r2SCAN gives the Y5TaWO12(001) surface (C2) (remark: may be polar) a γ_surf of 1.43 J m⁻². r2SCAN gives the Fe2Pt3Al(100) surface (P2/m) a γ_surf of 1.94 J m⁻². r2SCAN gives the (10-1) surface of Mg3Hf5O13 (P1) a γ_surf of 1.49 J m⁻². r2SCAN gives the InSe(0001) surface (R-3m) a γ_surf of 0.01 J m⁻². r2SCAN+rVV10 predicts that the (111) surface of Ba6RuTe2 (Fm-3m) has a γ_surf of 0.31 J m⁻². r2SCAN gives the SrCa2Ni3Ir3(001) surface (C2/m) a γ_surf of 0.86 J m⁻². r2SCAN gives the (010) surface of Ca12Ga8Al3Si12AsN36 (P1) a γ_surf of 1.44 J m⁻². r2SCAN+rVV10 gives the ZrSnS3(103) surface (Pnma) a γ_surf of 0.29 J m⁻².